r2SCAN+rVV10 run on Ta_Nb at the 180° (112̄0) DW in R3c-LiNbO₃, Y wall, defect charge 0, fractional position (0.5, 0.5, 0.5) in the non-polar parent's rhombohedral cell, areal density one defect per 82 Å² finished: d_min(Ta) at the lowest-energy domain-wall site = 1.90 Å, Bader charge of Ta at its most stable site at the domain wall = 3.04 e, d_min(Ta) in the preferred domain = 1.89 Å, net Bader charge of Ta in the lower-energy domain = 3.02 e
r2SCAN+rVV10 run on Ta in place of Hf paired with N in place of O at the 180° domain wall on (010) in polar orthorhombic (Pca21) HfO2, with the tetragonal pattern reversed and the polar layers in register, which is locally Pbca, charge 0, defect at (0, 0, 0) and (0.25, -0.25, -0.25) of the non-polar parent's cell, 3-fold O site, one defect per 53 Å² of wall finished: d_min(Ta) at the lowest-energy domain-wall site = 1.91 Å, Bader charge of Ta at its most stable site at the domain wall = 2.92 e, d_min(N) at the lowest-energy domain-wall site = 1.91 Å, Bader charge of N at its most stable site at the domain wall = -1.61 e, d_min(Ta) in the preferred domain = 1.91 Å, net Bader charge of Ta in the lower-energy domain = 2.92 e